First-principles data

When TiSiC2 [P3m1] is calculated with revPBE, the calculated smallest direct gap is 1.010 eV.
We ran DFT (PBE) on Ti2ZrPb3O9 [Cmm2] (pressurized to 2.5 GPa) (remark: without LO-TO splitting) and found that its highest zone-center phonon frequency is 748 cm⁻¹.
We ran DFT (PBEsol) on a 2D slab of Mo4SSeTe6 and found that its density of states within about 0.2 eV of the Fermi level is 0.328 states/eV per atom.
We ran PET-OMAD-S (machine-learned potential) on SnGe4SiN8 [R3m] and found that its formation energy is -0.26 eV per atom.
When CGe4Si7 [Cm] is calculated with DFT-LDA, the volume is 18.4 Å³ per atom.
We ran rev-vdW-DF2 on double perovskite TaAlSr2O6 [Fm-3m] and found that its calculated smallest direct gap is 3.716 eV.
We ran DFT (PBEsol) on Cd2PCl [P3m1] and found that its density is 4.420 g/cm³, its mean distance to the nearest neighbour is 2.530 Å, its lattice constant a is 4.293 Å, its lattice constant c is 6.854 Å and its mean distance from the Cd site to its 4 nearest neighbours is 2.644 Å.
When Li8O3S [P-42m] is calculated with PBEsol0, the calculated smallest direct gap is 4.463 eV.